{"compound": "BaNb2O6 (010) (C2221)/La2Hf2O7 (110) (Fd-3m) heterojunction", "method": "r2SCAN+rVV10 with HSE06 band edges", "Ev(film) - Ev(substrate) [eV]": -0.291, "Ec(film) - Ec(substrate) [eV]": -1.85}
{"compound": "RbI (110) (Fm-3m) with an Au (110) (Fm-3m) overlayer, lattice match 4", "method": "r2SCAN+rVV10", "shortest interatomic distance across the interface [Å]": 2.94, "interface dipole barrier [eV]": 1.49}
{"compound": "Sr2TiO4 (001) (I4/mmm) with a TiN (100) (Fm-3m) overlayer", "method": "r2SCAN+rVV10", "shortest interatomic distance across the interface [Å]": 1.91, "interface dipole barrier [eV]": 1.36}
{"compound": "titanium dioxide-B", "method": "r2SCAN", "energy released on reaction with solid Cu [eV per Cu atom]": 0.00, "first-step mass gain due to Cu uptake [%]": 0.0}
{"compound": "Rh (001)/CaTiO3 (100) (orthorhombic perovskite structure) stack", "method": "r2SCAN+rVV10", "remark": "this method failed a lab check: a work of adhesion's change between two substrates", "ideal work of separation (W_sep) [J/m^2]": 1.43, "adhesion energy Wad (capped at twice the metal's surface energy) [J/m^2]": 1.43, "contact angle [°]": 122}
{"compound": "Cu (111)/SnO2-terminated BaSnO3 (001) (cubic perovskite structure) stack", "method": "r2SCAN+rVV10", "interfacial separation [Å]": 2.14}
{"compound": "ZnO–Mg0.125Cd0.0625Zn0.8125O heterointerface on a (0001) ZnO substrate", "method": "HSE06 with spin–orbit coupling", "Ec(second layer) - Ec(first layer) [eV]": -0.000371, "computed bandgap of the first layer [eV]": 2.47, "computed bandgap of the second layer [eV]": 2.53}
{"compound": "Cd3GeO5", "space_group": "P4/nmm", "system": "(001) surface", "method": "r2SCAN", "surface energy [J/m^2]": 1.1}
{"compound": "KMnF3 (100) (Pm-3m) with a PbSe (100) (Fm-3m) overlayer", "method": "r2SCAN+rVV10", "separation work [J/m^2]": 0.831, "shortest interatomic distance across the interface [Å]": 2.63, "interface dipole barrier [eV]": -0.0957}
{"compound": "C2/m Al2O3(100) on Pmc21 AlInN2(100) [wurtzite (11-20)]", "method": "r2SCAN+rVV10 with HSE06 band edges", "Ev(film) - Ev(substrate) [eV]": -2.17, "Ec(film) - Ec(substrate) [eV]": 1.95}
{"compound": "InTi3", "space_group": "Pm-3n", "method": "r2SCAN", "remark": "the magnetic order is undecided", "maximum on-site magnetic moment [Bohr magnetons]": 0.63, "net magnetization [T]": 0.00, "magnitude of the spin polarization at the Fermi level [%]": 0.00, "energy change from FM to the most stable non-FM ordering [meV per magnetic atom]": -4}
{"compound": "film of Au (111) (Fm-3m) on PbF2 (111) (Fm-3m), lattice match 3", "method": "r2SCAN+rVV10 with HSE06 band edges", "remark": "this method failed a lab check: a barrier's change between two metals on one substrate", "Ec − EF at the interface [eV]": 3.00, "EF − Ev at the interface [eV]": 2.43}